* bare RuAl(110), surface Ru atom (bonded to 6 Al and 4 Ru, and to O of the adsorbate; level with the adsorbate-free surface's top heavy atom) beside intact adsorbed Si(OEt)4, coverage 1.00 per nm²: PBEsol ΔSCF on r2SCAN+rVV10 geometries (remark: its lab check passed, but had no case like this; at best metastable, as a reacted form is lower) Ru 3d5/2 CLS relative to the substrate component 0.06 eV
* pristine Cu(111), Ru atom (bonded to 4 O, and to Cu of the surface) of intact adsorbed RuO4, at a coverage of 1.14/nm²: r2SCAN ΔSCF on r2SCAN+rVV10 geometries (remark: not checked against measurements; less sure for a transition metal in a compound) Ru 3d5/2 chemical shift from ruthenium bonded to 4 O in the free RuO4 molecule, vacuum-referenced by adding the adsorbate-free surface's work function -9.18 eV, initial-state (IS) shift of the Ru 3d5/2 core-electron binding energy from that of Ru attached to 4 O in gaseous RuO4, corrected by adding the adsorbate-free surface's work function -5.08 eV, core-hole screening part of ΔEB(Ru 3d5/2) relative to Ru coordinated by 4 O in RuO4(g), with the adsorbate-free work function Φ added -4.10 eV